DFT results

- cubic TiN [Fm-3m], K solute, chemical potentials bounded by the elemental phases or spontaneous vacancy formation, competing compounds not considered: r²SCAN (remark: this method missed its lab check) Ti-rich equilibrium activation enthalpy of diffusion via V_Ti, with its most stable site as the zero of energy 5.79 eV, equilibrium activation energy Q for diffusion via Ti vacancies in the N-rich limit, measured from its lowest-energy site 3.57 eV
- orthorhombic TiSi [Pnma], Re solute, chemical potentials bounded by the elemental phases or spontaneous vacancy formation, competing compounds not considered: RPBE on r2SCAN geometries (remark: the same calculation in r2SCAN missed its lab check) Ti-rich equilibrium activation enthalpy of diffusion via V_Ti, with its most stable site as the zero of energy 6.87 eV, equilibrium activation energy Q for diffusion via Ti vacancies in the Si-rich limit, measured from its lowest-energy site 4.46 eV